crystal & space group & case & functional & remark & result \\
\hline
WMoS$_3$Se & Cm & -3% biaxial strain in the (100) plane & PET-MAD-S 1.6+D3(BJ) (machine-learned potential) & - & ΔE vs. the undeformed cell 29.09 meV atom⁻¹; average in-plane stress (σ$_{xx}$ + σ$_{yy}$)/2 (tensile > 0) -8.505 GPa \\
Na$_2$Bi$_2$S$_3$Se & Imm2 & +1.6% uniaxial strain along [001] & LDA & - & ΔE vs. the undeformed cell 1.419 meV atom⁻¹; σ$_{uniaxial}$ (tensile > 0) 1.162 GPa \\
MnTe (manganese telluride) & Cmc2$_1$ & +1.5% uniaxial strain along [010], other dimensions held & PET-OMat-S (machine-learned potential) & doubtful & ΔE vs. the undeformed cell 1.197 meV atom⁻¹; σ$_{uniaxial}$ (tensile > 0) 0.743 GPa \\
zinc-blende GaAs & F-43m & +1.5% biaxial strain in the (110) plane & GFN1-xTB (tight binding) & - & ΔE vs. the undeformed cell 3.621 meV atom⁻¹; average in-plane stress (σ$_{xx}$ + σ$_{yy}$)/2 (tensile > 0) 1.604 GPa \\
BaSrTi$_2$O$_6$ (BST50) & Fm$\bar{3}$m & +1.5% biaxial strain in the (001) plane & PBEsol & - & ΔE vs. the undeformed cell 5.711 meV atom⁻¹; average in-plane stress (σ$_{xx}$ + σ$_{yy}$)/2 (tensile > 0) 5.132 GPa \\
InTl$_2$GaSe$_4$ & P2/m & +1.5% biaxial strain in the (001) plane & PET-OMAD-S (machine-learned potential) & - & ΔE vs. the undeformed cell 2.948 meV atom⁻¹; average in-plane stress (σ$_{xx}$ + σ$_{yy}$)/2 (tensile > 0) 1.236 GPa \\
InGaAlSb$_3$ & P3m1 & +1.5% biaxial strain in the (0001) plane, other dimensions held & PET-OMat-S (machine-learned potential) & - & ΔE vs. the undeformed cell 4.576 meV atom⁻¹; average in-plane stress (σ$_{xx}$ + σ$_{yy}$)/2 (tensile > 0) 1.468 GPa \\
MnFe$_2$CoNi$_8$ & C2/m & +2% uniaxial strain along [100] & MEAM (force field) & - & ΔE vs. the undeformed cell 3.046 meV atom⁻¹; σ$_{uniaxial}$ (tensile > 0) 4.297 GPa \\
SnSTe & - & ultrathin sheet, -0.5% biaxial strain in its plane & SevenNet-0 (machine-learned potential) & - & ΔE vs. the undeformed cell 0.109 meV atom⁻¹; mean normal membrane stress (tension positive) -0.234 N/m \\
Cs$_2$SeBr$_6$ (cesium hexabromoselenate) & Fm$\bar{3}$m & +0.5% biaxial strain in the (001) plane & PBEsol & - & ΔE vs. the undeformed cell 0.098 meV atom⁻¹; average in-plane stress (σ$_{xx}$ + σ$_{yy}$)/2 (tensile > 0) 0.091 GPa \\
ZnBiF6 & R-3 & +1.2% uniaxial strain along [0001] & PET-MAD-S 1.6 (machine-learned potential) & doubtful: it relaxed to a cell whose proportions differ from the given one's by over 8% & ΔE vs. the undeformed cell 0.328 meV atom⁻¹; σ$_{uniaxial}$ (tensile > 0) 0.578 GPa \\
MgCdS$_2$ & R3m & +3% biaxial strain in the (10-10) plane, other dimensions held & PBEsol & - & ΔE vs. the undeformed cell 15.88 meV atom⁻¹; average in-plane stress (σ$_{xx}$ + σ$_{yy}$)/2 (tensile > 0) 3.568 GPa \\